Simulation summary

DFT-PBEsol gives lanthanum lutetium oxide (P21/m) ((001) in-plane biaxial strain of +2%) a theoretical E_g (direct) of 4.285 eV. In experiments on unstrained LaLuO3 (perovskite, Pnma), the optical gap is 5.6 eV.

DFT-PBEsol gives HfGe2SiO8 (Pm) ((001) in-plane biaxial strain of -1.6%) a theoretical E_g (direct) of 1.903 eV.

HSE06@PBE predicts that SnGeSi4 (Imm2) (-1.5% biaxial strain in the (001) plane) (remark: doubtful: the step to a band edge, which was taken from another method's bands, may not hold here) has a theoretical E_g (direct) of 0.968 eV.

HSE06@PBE gives WMo3Te8 (P-6m2) (-1% uniaxial strain along [11-20]) a theoretical E_g (direct) of 1.396 eV.